DFT results

compound, system, method, remark, harmonic frequency [cm-1], harmonic wavenumber after deuteration (H → D) [cm-1]
(101)-oriented alpha-cristobalite SiO2 with 4.9 Q3 Si-OH surface sites per nm², "band of the O-H stretch of OH bonded to Si (mixed with the O-H stretch of weakly hydrogen-bonded OH bonded to Si; the lower in wavenumber of 2 such; one mode per cell) at the reacting site before the step La-O-H* + HfCl4 → La-O-HfCl3* + HCl (earlier: LaCp3 binds at O-H and loses Cp as CpH, then H2O replaces the grafted group's Cp with OH, releasing CpH (twice)), cell area 1.6 nm²", r²SCAN+rVV10, "such values missed their lab check in r2SCAN+rVV10; other bonds also changed, which the equation doesn't show", 3763, 2741